First-principles data

reaction Ni(tmeda)* → Ni* + tmeda* on Ni-terminated δ-Ni2Si(100) (axes b < a < c), tmeda: tetramethylethylenediamine
functional: r2SCAN+rVV10//rev-vdW-DF2
remark: this method puts whole depositions too far uphill
energy of reaction with all species adsorbed separately: 0.10 eV

gas-phase DI channel e⁻ + ZrI2 → 2e⁻ + ZrI⁺ + I
functional: B2GP-PLYP-D3(BJ)//ωB97X-D3(BJ)
remark: not checked against measurements
thermochemical threshold at 0 K: 10.39 eV

the gas-phase dissociation Ti(SiCl3)Cl3 → Ti(SiCl3)Cl2 + Cl
functional: PBE0-D3(BJ)//ωB97X-D3(BJ)
remark: not checked against measurements
0 K bond dissociation energy: 3.69 eV

H_i near the amorphous SiO2/amorphous InGaZnO4 interface, model 2, 0.9 Å into the amorphous SiO2 from interface 2, bonded to 1 O at charge +1, bonded to 1 Zn at charge -1
functional: TASK
remark: one site in one model; a metastable level in HSE06; the same calculation in HSE06 missed its lab check
ε(0/-1) − E_VBM, a-InGaZnO4: 0.57 eV

gas-phase dissociative ionization e⁻ + InMe(OSiH3) → In(OSiH3) + CH3⁺ + 2 e⁻
functional: PBE0-D3(BJ)//ωB97X-D3(BJ)
remark: not checked against measurements
thermochemical threshold at 0 K: 10.56 eV

amorphous In-Ga-Zn oxide (In:Ga:Zn = 4:2:3), O atom (bonded to 2 In and 2 Zn; 3.49 Å from the defect) at interstitial H (charge +1; as a hydroxyl; nearest metals Ga at 2.5 Å, In at 2.5 Å, In at 2.6 Å, Ga at 2.7 Å and In at 2.8 Å)
functional: DFT-r2SCAN
remark: such values missed their lab check; a learned potential made the glass
¹⁷O quadrupolar coupling constant C_Q: 3.20 MHz
ηQ: 0.73

the gas-phase reaction RuO4 + SiH3NHSiH3 → RuO3(N(SiH3)2)(OH), second reactant: a molecular model of an imide bridge; surface modeled: silicon nitride
functional: transition-state theory with Eckart tunneling on ωB97M-V//ωB97X-D3(BJ)
remark: not checked against measurements; spin-contaminated; part of the path wasn't followed, so the barrier may be higher
log10 of the per-collision reaction probability at 100 °C in the high-pressure limit: -24.3
log10 of the per-collision reaction probability at 200 °C in the high-pressure limit: -20.4
log10 of the per-collision reaction probability at 300 °C in the high-pressure limit: -17.7
log10 of the per-collision reaction probability at 400 °C in the high-pressure limit: -15.8

In4AsP3 in P-43m, Mg interstitial (Mg_i), an ordered alloy
functional: DD-RSH-CAM
remark: a further charge may be stable; a lower state may be missing; this method missed its lab check
most positive thermodynamically stable charge state: 2 e
lowest stable charge state: 0.00 e

GaN:Ge (P6₃mc) with [Ge] = 6.1×10²⁰ cm⁻³ (1.39% of N sites), periodic array of neutral dopants, at the undoped r2SCAN lattice, no spin-orbit coupling
functional: LAK on r2SCAN geometries
remark: not checked against measurements
shift of the lowest majority-spin VBM-derived level upon doping: -0.065 eV
spectral weight of the lowest level of the split valence band edge (majority spin): 76 %
doping-induced shift of the second-lowest level of the split valence band edge (majority spin): 0.747 eV
spectral weight of the second-lowest-energy component of the split valence band maximum in the majority-spin channel: 15 %

silicon (100)-(2×1) with a single hydrogen on each dimer atom, etch step (*Ge)2(*GeH)SiF + HF(g) + H2O(g) → (*Ge)2SiF2 + *GeH2 + H2O(g) (HF breaking the Si-Ge dimer bond, with H2O as the proton's relay; Ge in place of three of the site's Si neighbours), 1.18 nm² cell
functional: r2SCAN+rVV10
remark: the saddle covers only a later part of the step
lower limit of the imaginary vibrational frequency at the transition state: 321 cm-1

the reaction RuH(PF3)3* → RuH(PF3)2* + PF3* on Ru(0001)
functional: optB88-vdW//rev-vdW-DF2
remark: this method puts whole depositions too far uphill; a bond is so stretched that an adsorbate may be little more than its pieces; a ligand is bound by another atom than usual
energy of reaction with all species adsorbed separately: -0.19 eV

gaseous BF3, name: boron trifluoride
functional: ωB97M-V//ωB97X-D3(BJ)
remark: unsure, as CCSD(T) disagrees
ionisation energy (vertical): 15.53 eV

a-InGaZnO4 (cooling rate 270 K/ps), O atom (bonded to 2 In and 1 Ga; 2.64 Å from the defect) at an O vacancy (charge 0; the missing O was bonded to 2 In, 1 Ga and 1 Zn; nearest metals Ga at 1.6 Å, In at 1.9 Å, Zn at 2.0 Å, In at 2.3 Å and In at 3.6 Å)
functional: HSE06 on r2SCAN geometries
remark: such values missed their lab check; a learned potential made the glass
¹⁷O quadrupolar coupling constant C_Q: 6.61 MHz

bare Cu(111), reaction Hf(NEtMe)4 → Hf(NEtMe)3* + NEtMe* (Hf(NEtMe)4 = tetrakis(ethylmethylamido)hafnium) at a full inhibitor layer of acetylacetone (enol) (bound by Hacac → C5H7O2* + ½ H2; 2.7 per nm²), less one molecule per cell,, 1.48 nm² cell, gas at 10 Pa
functional: transition-state theory on r2SCAN+rVV10
remark: not checked against measurements; an unconfirmed saddle; the inhibitors move aside, over an unknown barrier; with estimated vibrations
log10 of the forward prefactor in s⁻¹ at 250 °C, with the adsorbed state as the initial state: 10.9
log10 of the rate constant from the adsorbed state in s⁻¹ at 250 °C: -0.2

S at the Σ11 (332)[1-10] symmetric tilt grain boundary in bcc Mo, one solute atom per 0.93 nm²
functional: RPBE
remark: only its sign in r2SCAN was checked against measurements
Rice-Wang embrittlement energy per solute atom, signed negative for embrittlers and positive for cohesion enhancers, solute not redistributed after cleavage: -2.26 eV

β-Si3N4(0001) with surface group densities of 6.0 nm⁻² for NH2 and 6.0 nm⁻² for NH, etch step (*N)2SnF2 + HCl(g) → (*N)SnClF2 + *NH (HCl breaking the Sn-N back bond; once the site has reacted with 1 HF; Sn in place of the reacting Si atom; the site also has a dative bond to *NH2), 1.50 nm² cell
functional: r2SCAN+rVV10
remark: not checked against measurements; a lower adsorbed state, with the proton already passed, may exist; a proton is already shared or passed in the adsorbed state
E_ads of the reactant (negative if bound): -1.02 eV

interstitial O near the orthorhombic HfO2(100)/amorphous SiO2 interface, 1.3 Å into the amorphous SiO2 from interface 1, bonded to 1 O + 1 Si at charge 0, bonded to 1 Hf + 1 Si at charge -2
functional: DFT-r2SCAN
remark: one site in one model; the same calculation in HSE06 missed its lab check
Fermi energy, from the orthorhombic HfO2 VBM, at which charge states 0 and -2 are equally stable: 1.27 eV

a shorted capacitor of polar (Pca21) Hf0.5Zr0.5O2 (001) between W(110) electrodes, 8 cation planes thick, ordered alloy, bcc W strained to fit the film, abrupt single-domain model, polarization counted from cubic fluorite, with 1/2 H added for each outermost cation at its top interface
functional: PBEsol with a finer k-mesh on r2SCAN+rVV10 geometries
remark: not checked against measurements
excess energy of the P↑ state over the P↓ state: -0.13 J/m²

gaseous C3F6, name: hexafluoropropene
functional: B2GP-PLYP-D3(BJ)//ωB97X-D3(BJ)
ionisation energy (vertical): 11.03 eV
adiabatic ionisation energy: 10.41 eV
AEA: 0.28 eV

SiF2(ads) → SiF(ads) + F(ads) on Si-terminated IrSi(011) (axes b < a < c)
functional: RPBE//rev-vdW-DF2
ETS − EIS, with the adsorbed reactant as initial state: 0.45 eV
TS energy vs. gas-phase reactant: -1.85 eV

dissociative electron capture by gaseous IrF3(NH2) to give IrF2(NH2) + F⁻
functional: B2GP-PLYP-D3(BJ)//ωB97X-D3(BJ)
remark: not checked against measurements
thermochemical threshold at 0 K: 0.07 eV

interstitial H at the metastable form of the coincidence interface of Si-terminated NiSi2(111) with O-terminated α-quartz SiO2(0001), most stable interstitial site, one solute atom per 0.88 nm², matched at 7:4 surface cells, rotated by 19.1°, SiO2 strained by 2.4% and 2.4%
functional: DFT-r2SCAN
remark: not checked against measurements; an idealized interface, with no sites tried inside the SiO2; the partner has distorted; the clean interface may be only metastable
solute segregation energy from a bulk interstitial position in NiSi2 (negative for binding): -2.04 eV

the gas-phase dissociative electron attachment e⁻ + SnEt2Cl2 → SnEtCl2 + C2H5⁻
functional: B2GP-PLYP-D3(BJ)//ωB97X-D3(BJ)
remark: not checked against measurements
thermochemical threshold at 0 K: 3.00 eV

an O vacancy near the interface of amorphous HfO2 on amorphous InGa3Zn2O8, 2.0 Å into the amorphous HfO2 from interface 2, at a site bonded to 3 Hf
functional: DFT-HSE06
remark: one site in one model; one charge is only metastable; a charge may be bound only by the small cell; this method missed its lab check
ε(+1/0) − E_VBM, a-InGa3Zn2O8: 3.83 eV
thermodynamic transition level (+1/0), energy below the conduction band minimum of amorphous InGa3Zn2O8: -0.97 eV
ε(+1/0) − E_VBM, a-HfO2: 3.75 eV
thermodynamic transition level (+1/0), energy below the conduction band minimum of amorphous HfO2: 1.80 eV